Calculated properties

* YHf5Zr10O29F (P1), neutral Zr vacancy: r²SCAN change of the net moment by a vacancy 0.00 μB
* Sc4TiGe3 (0001) (No. 162): r²SCAN work function 2.99 eV
* LaSc(BO3)2 (No. 148): r2SCAN, harmonic lowest optical phonon at Γ (negative if imaginary) by r2SCAN 91 cm⁻¹, highest phonon at Γ without the LO shift by r2SCAN 1242 cm⁻¹, lowest phonon among the waves that double the cell (negative if imaginary) by r2SCAN -46 cm⁻¹, most imaginary phonon (negative, or 0 if there is none) by r2SCAN -46 cm⁻¹, top of the phonon spectrum by r2SCAN 1372 cm⁻¹
* HfZr3Sn4O12 (No. 7): r²SCAN volume 14.9 Å³/atom
* CsScTeSe (P-3m1): HSE calculated least direct gap 1.78 eV, calculated band gap with spin-orbit coupling 0.78 eV
* Cu3PSe2S2 (No. 42): r²SCAN volume 18.7 Å³/atom
* Hg5Zr11N7 (0001) (No. 160): r²SCAN (remark: on the second side of (0001), next to Hg) energy of H2O's fragments side by side in r2SCAN 0.44 eV
* Hf4CN (01-12) (No. 166): r²SCAN work function 3.56 eV
* BeGa2SiAs4 (211) (No. 82): r²SCAN surface energy 0.92 J/m2
* ThMn12-type YFe12: r²SCAN magnetic moment 2.34 μB/atom
* Na2Zn3O4 (C2/c): HSE calculated band gap 2.85 eV
* Si25C23 (P3m1): r²SCAN shear modulus 187 GPa, Young's modulus 435 GPa